Computed values

PbSe (lead selenide) in P63/mmc by r²SCAN+rVV10 → 6s orbital population per Pb atom (occupied states) 1.9, normalized first moment of the occupied Pb 6s projected density of states about the VBM -7.59 eV, 6p orbital population per Pb atom (occupied states) 1.6, 4p orbital population per Se atom (occupied states) 4.6, normalized first moment of the occupied Se 4p projected density of states about the VBM -2.40 eV
C10H12Br4CoN2 in P-1 by r²SCAN+rVV10 → 2p orbital population per N atom (occupied states) 2.8, normalized first moment of the occupied N 2p projected density of states about the VBM -7.23 eV, 1s orbital population per H atom (occupied states) 0.6, normalized first moment of the occupied H 1s projected density of states about the VBM -6.90 eV, 3d orbital population per Co atom (occupied states) 7.4, normalized first moment of the occupied Co 3d projected density of states about the VBM -2.10 eV